Simulation summary

With DD-r2SCANH with spin-orbit coupling, we obtain for tetragonal Cd4MgO5 (I4/m) a DD-r²SCANH E_g(min. direct) − E_g(fundamental) of 1.24 eV. Calculations on triclinic Al31Ba16BiO64 (P1) with r2SCAN yield a total magnetic moment per atom of 0.00 μ_B/atom. Calculations on tetragonal Co2Hf2Zn (P4/mbm) with r2SCAN yield an elastic shear modulus of 59 GPa and a Young's modulus of 155 GPa. With r2SCAN, we obtain for hexagonal Ga4Pd6Y (30-31) (P-6m2) a surface formation energy of 1.40 J m⁻². With G₀W₀@r2SCAN, we obtain for trigonal Ga3O14SbSi2Sr3 (P321) (start: r²SCAN) a min. E_g^dir (G0W0, r2SCAN start) of 6.61 eV and a G₀W₀/r²SCAN gap difference E_g(direct) − E_g(fundamental) of 0.07 eV. Calculations on Na2Ni2B12O21 (C2/c) with HSE06 yield a calculated smallest valence-to-conduction band separation at the same k-point of 5.47 eV. Calculations on monoclinic BiS6Sc3 (C2/c) with r2SCAN+D4 yield a total magnetic moment per atom of 0.00 μ_B/atom. Calculations on trigonal In36PdSe18Te17 (P3m1) with r2SCAN+rVV10 yield a mean atomic volume of 31.9 A^3/atom. Calculations on orthorhombic LaPtSr (Pmmn) with r2SCAN+rVV10 yield a total magnetic moment per atom of 0.00 μ_B/atom. Calculations on orthorhombic AgCs2NbS4 (Fddd) with r2SCAN yield a calculated smallest valence-to-conduction band separation at the same k-point of 2.60 eV. Calculations on triclinic Al6CrLu17O36 (P1) with r2SCAN (remark: the magnetic order is undecided) yield a total magnetic moment per atom of 0.05 μ_B/atom. Calculations on tetragonal Cr4Re (3 1 0) (I4/m) with RPBE yield a RPBE-calculated hydrogen adsorption energy ΔE_H* of -0.77 eV, a RPBE E_ad(OH) of -1.39 eV and a DFT-RPBE adsorption energy of atomic hydrogen minus that of OH of 0.62 eV.